NaLa2RhO6 (sodium lanthanum rhodium oxide) (P2_1/c); r2SCAN meta-GGA; density: 6.27 g cm⁻³; energy above the convex hull of competing phases: -10 meV/atom; cohesive energy of the solid: 5.61 eV atom⁻¹
Cs3PuO4(OH)2·3H2O (C2/c); r2SCAN+rVV10; density: 4.76 g cm⁻³; energy above the convex hull of competing phases: -8 meV/atom; cohesive energy of the solid: 4.05 eV atom⁻¹